We ran transition-state theory on rev-vdW-DF2//r2SCAN+rVV10 on the reaction PhCOOH → C7H5O2* + H* (by O-H scission, opening one of the surface's Si-O bonds; PhCOOH = benzoic acid) on methylated amorphous SiO2 with 2.8 × 10¹⁴ Si-CH3/cm² and 1.4 × 10¹⁴ OH/cm² (SiOCH model) (1.45 nm² cell, gas at 10 Pa) (remark: this method missed its lab check on sticking probabilities; one patch of a glass that a learned potential made; the product can fall back, so it assumes a further step that takes 1 s; the slab may have a lower form; with estimated vibrations) and found that its log10 of the net rate per site in s⁻¹, ignoring competing reactions (150 °C) is -15.5, its log10 of the net rate per site in s⁻¹, ignoring competing reactions (250 °C) is -15.3, its log10 of the net rate per site in s⁻¹, ignoring competing reactions (350 °C) is -15.2 and its log10 of the net rate per site in s⁻¹, ignoring competing reactions (450 °C) is -15.1.
We ran transition-state theory on optB88-vdW//r2SCAN+rVV10 on the reaction Ru(PhEt)(Et-chd) → Ru(PhEt)* + Et-chd* (Ru(PhEt)(Et-chd) = (1-ethyl-1,4-cyclohexadiene)(ethylbenzene)ruthenium) at a full inhibitor layer of bis(dimethylamino)dimethylsilane (bound by SiMe2(NMe2)2 → SiC6H17N2* + ½ H2; 1.9 per nm²), less one molecule per cell, on clean Ru(0001) surface (1.57 nm² cell, gas at 10 Pa) (remark: not checked against measurements; a by-product's leaving isn't counted; its electronic state is in doubt; the product can fall back, so it assumes a further step that takes 1 s; with estimated vibrations) and found that its log10 of the net rate per site in s⁻¹, ignoring competing reactions (150 °C) is 2.5, its log10 of the net rate per site in s⁻¹, ignoring competing reactions (250 °C) is 1.5 and its log10 of the net rate per site in s⁻¹, ignoring competing reactions (350 °C) is -0.9.
When the reaction [C6H5N]H* + Ta(NMe2)5 → [C6H5N]Ta(NMe2)4* + HNMe2 (Ta(NMe2)5 = pentakis(dimethylamido)tantalum) at a full inhibitor layer of aniline (bound by aniline → C6H6N* + ½ H2; 2.0 per nm²) on bare W(110) (1.48 nm² cell, gas at 10 Pa) is calculated with transition-state theory on r2SCAN+rVV10 (remark: not checked against measurements; an unconfirmed saddle; with estimated vibrations), the log10 of the net rate per site in s⁻¹, ignoring competing reactions (150 °C) is -1.4, the log10 of the net rate per site in s⁻¹, ignoring competing reactions (250 °C) is -2.4 and the log10 of the net rate per site in s⁻¹, ignoring competing reactions (350 °C) is -3.0.
When the reaction OH* + EtOH → OEt* + H2O (EtOH = ethanol) on β-Si3N4(0001) surface terminated with 6.0 OH nm⁻² and 6.0 NH nm⁻² (1.50 nm² cell, gas at 10 Pa) is calculated with transition-state theory on HSE06-D3(BJ)//r2SCAN+rVV10 (remark: r2SCAN+rVV10 missed its lab check on sticking probabilities; the slab has a lower form), the log10 of the net rate per site in s⁻¹, ignoring competing reactions (150 °C) is -18.0, the log10 of the net rate per site in s⁻¹, ignoring competing reactions (250 °C) is -14.7, the log10 of the net rate per site in s⁻¹, ignoring competing reactions (350 °C) is -12.4 and the log10 of the net rate per site in s⁻¹, ignoring competing reactions (450 °C) is -10.7.